| Compound | Case | Functional | Remark | Result |
|---|---|---|---|---|
| the reaction RhCl3* → RhCl2* + Cl* on Si-terminated MnP-type RhSi(011) (axes b < a < c) precovered with 3.8 N(CH3)2 per nm² | 1.58 nm² cell | optB88-vdW//rev-vdW-DF2 | the same calculation in rev-vdW-DF2 missed its lab check on clean surfaces' barriers; the layer rearranges into a higher form than its reference, and a lower one may exist | energy of the transition state relative to the gas-phase reactant -4.32 eV; energy of the transition state less that on the clean surface, both relative to the gas 0.13 eV |
| amorphous SiO2 | one Cl2 molecule, at one cell's bottleneck, in a ring of 7 Si and 7 O atoms, centred 2.2 Å from the nearest atom of the undisturbed glass, closest contact Cl to O 2.79 Å | transition-state theory on r2SCAN+rVV10 | not checked against measurements; a learned potential made the glass; uncertain by an order of magnitude or more; a real film may be far more permeable | log10 of the permeability in mol/(m s Pa) (that cell's, dilute gas, 200 °C) -32.7; log10 of the permeability in mol/(m s Pa) (that cell's, dilute gas, 400 °C) -27.8; log10 of the permeability in mol/(m s Pa) (that cell's, dilute gas, 900 °C) -22.7 |